DFT results

r2SCAN run on BiCoO3 (R3c) (remark: with spin-orbit coupling) finished: energy relative to the most stable decomposition products = 107 meV per atom
r2SCAN run on Ga33O47 (Pm) finished: energy relative to the most stable decomposition products = 30 meV per atom
r2SCAN run on Zr3Ir3SiP2 (P-62m) finished: energy relative to the most stable decomposition products = 16 meV per atom, total DOS at the Fermi energy = 0.47 per eV per atom
r2SCAN run on Sr10PbBi4HfO24 (P-1) finished: energy relative to the most stable decomposition products = 6 meV per atom, energy of cohesion = 4.96 eV/atom
r2SCAN+rVV10 run on KNi4Sc16Ge4Te16 (P-6m2) finished: energy relative to the most stable decomposition products = 35 meV per atom, total DOS at the Fermi energy = 0.28 per eV per atom
r2SCAN+rVV10 run on Bi3IrSi4Te12 (R3) (remark: with spin-orbit coupling) finished: energy relative to the most stable decomposition products = 61 meV per atom
r2SCAN+U run on Fe8TiO14 (R3) finished: energy relative to the most stable decomposition products = 25 meV per atom
r2SCAN run on L21 ScAu2Al (remark: with spin-orbit coupling) finished: energy relative to the most stable decomposition products = 41 meV per atom